Simulation summary

* VBiO3 [Pnma], (100) surface, 8.4 Å film: r²SCAN net spin moment 0.4 μB per atom
* orthorhombic Co4Ni3 [Immm], (110) surface plane, film thickness 6.0 Å: r²SCAN net spin moment 1.4 μB per atom
* tetragonal Rb3Mn2Br7 [I4/mmm], (100) surface plane, film thickness 7.9 Å: r²SCAN (remark: not the ground state) net spin moment 0.8 μB per atom
* trigonal RuRhCoAl [P3m1], (11-20) surface plane, film thickness 8.2 Å: HSE net spin moment 1.0 μB per atom
* Cu3GeO4, (010) thin film, with a thickness of about 11 Å, orientation given in the ordered crystal's own axes: GGA-PBEsol (remark: doubtful) net spin moment 0.1 μB per atom
* hexagonal MnSn [P6/mmm], (10-10) surface plane, film thickness 7.7 Å: HISS net spin moment 2.1 μB per atom
* RbCrVCl6, (11-20) thin film, thickness of about 9 Å, with substitution of the outermost Cl by Br: HSE net spin moment 0.7 μB per atom
* tetragonal K2TlFeO4 [I-4]: r²SCAN (remark: not the ground state) net spin moment 0.6 μB per atom
* orthorhombic FeCo4Pt5 [Pmmm], (110) surface plane, film thickness 6.5 Å: GGA-PBEsol net spin moment 1.2 μB per atom
* Fe5Pt2PdNi2 [P4/mmm]: HSE net spin moment 1.8 μB per atom
* hexagonal rubidium nickel tribromide (RbNiBr3) [P63/mmc], (10-10) surface plane, film thickness 12.5 Å: r²SCAN (remark: not the ground state) net spin moment 0.4 μB per atom
* monoclinic FeCo4Ni8 [C2/m], (100) surface plane, film thickness 7.8 Å: AM05 net spin moment 1.2 μB per atom
* hexagonal neptunium(III) bromide (NpBr3) [P63/m], (0001) surface plane, film thickness 6.5 Å: PBEsol+SOC net spin moment 0.9 μB per atom
* tetragonal MgMn2Rh3 [P4/mmm], (101) surface plane, film thickness 11.4 Å: BEEF-vdW net spin moment 1.4 μB per atom
* tetragonal PrRu2P2 [I4/mmm], (100) surface plane, film thickness 6.0 Å: GGA-PBEsol net spin moment 0.4 μB per atom
* rhombohedral ordered Mn3Si0.5Ge1.5 [R3m]: SCAN+rVV10 net spin moment 1.6 μB per atom